Calculated properties

With r2SCAN, we obtain for La2Sc3In2N7 (space group R3m, no. 160) (with the lattice vectors of Y2Sc3In2N7) (remark: doubtful) a static dielectric constant of 58.3. With PBEsol, we obtain for CsRbMg2P2 (space group P4mm, no. 99) a static dielectric constant of 11.5. With r2SCAN, we obtain for FrKF2 (space group R-3m, no. 166) (-3.6% biaxial (0001) strain at constant perpendicular cell length) a static dielectric constant of 6.7. Calculations on LuSc3S4F4 (space group I4mm, no. 107) (ε_biax = +2.25% in the (110) plane) with r2SCAN (remark: doubtful) yield a static dielectric constant of 24.5. Calculations on RbHS (space group Cmcm, no. 63) with r2SCAN+D3(BJ) yield a static dielectric constant of 5.5. Calculations on YGa4AlN6 (space group P3m1, no. 156) with PBEsol yield a static dielectric constant of 11.7. With PBEsol, we obtain for Na2YScS4 (space group P2/m, no. 10) a static dielectric constant of 15.2. Calculations on Ca2AgO6I (space group R3) with PBEsol yield a static dielectric constant of 9.2.